[SCAN] LiP3O8 [C2/m]: hole mass (harmonic mean over directions) = 1.729 m_e
[optB88-vdW] rhombohedral ScZn2SbO6 [R3] (remark: doubtful): hole mass (harmonic mean over directions) = 4.342 m_e
[BEEF-vdW] rhombohedral ordered Mg0.8Zn0.2Se [R-3m]: hole mass (harmonic mean over directions) = 0.627 m_e
[DFT-r2SCAN] monoclinic SrGe5Te6 [C2/m] (remark: doubtful): hole mass (harmonic mean over directions) = 0.102 m_e
[r2SCAN+SOC] monoclinic La2SiO5 [C2/c], -1.5% biaxial strain parallel to (001): hole mass (harmonic mean over directions) = 2.399 m_e, energy relative to the unstrained cell = 2.814 meV/atom, mean in-plane stress, positive in tension = -1.794 GPa
[DFT-PBEsol] corundum-type Mg4Ta2O9 [P-3c1], +2% biaxial strain in the (11-20) plane: hole mass (harmonic mean over directions) = 1.192 m_e, energy relative to the unstrained cell = 7.094 meV/atom, mean in-plane stress, positive in tension = 5.425 GPa
[GAM] cubic perovskite SrSiO3 (remark: doubtful): hole mass (harmonic mean over directions) = 0.935 m_e
[DFT-r2SCAN] cubic MgTe [F-43m], pressurized to 4.5 GPa: hole mass (harmonic mean over directions) = 0.453 m_e
[DFT (LDA)] SnAsS3 [C2/m] (remark: doubtful): hole mass (harmonic mean over directions) = 0.533 m_e
[DFT (LDA)] tetragonal CS2 [P42/mnm], +2.25% biaxial strain parallel to (001) (remark: doubtful): hole mass (harmonic mean over directions) = 1.193 m_e
[DFT-PBEsol] trigonal Pb2Zn4SSe5 [P3m1]: hole mass (harmonic mean over directions) = 1.018 m_e
[DFT-PBEsol] MgCd2Zn3Te6 [Cm], -2.25% biaxial strain in the (010) plane, other dimensions held: hole mass (harmonic mean over directions) = 0.225 m_e, energy relative to the unstrained cell = 11.07 meV/atom, mean in-plane stress, positive in tension = -2.538 GPa
[DFT-PBEsol] trigonal Ba3SrNb2O9 [P-3m1], strained +4.5% in shear between [0001] and [11-20] (remark: doubtful): hole mass (harmonic mean over directions) = 1.955 m_e
[mBJ] rhombohedral Li7TaO6 [R3] (remark: doubtful): hole mass (harmonic mean over directions) = 1.711 m_e
[r2SCAN+D3(BJ)-ATM] RbAg2AuSe2 [C2/m]: hole mass (harmonic mean over directions) = 0.501 m_e
[DFT-PBEsol] orthorhombic Ag2ZrSSe2 [Cmc21] (remark: doubtful): hole mass (harmonic mean over directions) = 0.470 m_e
[DFT (LDA)] triclinic C7H5Br2NO2 [P-1]: hole mass (harmonic mean over directions) = 2.921 m_e
[r2SCAN+rVV10] Hf2Sn3S6Se4 [P3m1], at 1 GPa: hole mass (harmonic mean over directions) = 0.337 m_e
[DFT-PBEsol] monoclinic Hg3HfSe2Br6 [P21/c], strained +2.25% in shear between [100] and [010]: hole mass (harmonic mean over directions) = 1.188 m_e, energy relative to the unstrained cell = 0.502 meV/atom, shear stress = 0.279 GPa
[DFT (LDA)] Se2S [P21]: hole mass (harmonic mean over directions) = 0.927 m_e
[r2SCAN-L] orthorhombic C2H2N2O [Pnma]: hole mass (harmonic mean over directions) = 4.211 m_e
[DFT-r2SCAN] orthorhombic KAlO2, -1.6% biaxial strain parallel to (001) (remark: doubtful): hole mass (harmonic mean over directions) = 3.357 m_e
[HSEsol] Ca2Cu2Cr2TeS5 [Pm] (remark: doubtful): hole mass (harmonic mean over directions) = 0.872 m_e
[HSE06+D3] monoclinic C7H6N2 [P21], pressurized to 1 GPa (remark: doubtful): hole mass (harmonic mean over directions) = 4.880 m_e
[GLLB-SC] tetragonal B2PN [I-42d]: hole mass (harmonic mean over directions) = 0.982 m_e
[DFT-PBEsol] rhombohedral LaYO3 [R-3], +1.5% biaxial (11-20) strain at constant perpendicular cell length (remark: doubtful): hole mass (harmonic mean over directions) = 1.517 m_e
[DFT-PBEsol] tetragonal Ba3GeS4 [P4/mmm]: hole mass (harmonic mean over directions) = 0.367 m_e
[DFT-PBEsol] monoclinic Ge6SnSi3C6 [Pm], +1% biaxial strain parallel to (001) (remark: doubtful: the gap is so narrow that the bands may be inverted): hole mass (harmonic mean over directions) = 0.460 m_e
[DFT-PBEsol] trigonal CaMg5As4 [P-3m1], +1% biaxial strain parallel to (0001): hole mass (harmonic mean over directions) = 0.189 m_e, energy relative to the unstrained cell = 1.673 meV/atom, mean in-plane stress, positive in tension = 1.221 GPa
[LAK] tetragonal Al2SnS [I-42d]: hole mass (harmonic mean over directions) = 1.371 m_e
[DFT-r2SCAN] rhombohedral KInF3 [R-3] (remark: doubtful): hole mass (harmonic mean over directions) = 2.160 m_e
[DFT-PBEsol] monoclinic RbAg2TlSe2 [C2/m] (remark: doubtful: the gap is so narrow that the bands may be inverted): hole mass (harmonic mean over directions) = 0.422 m_e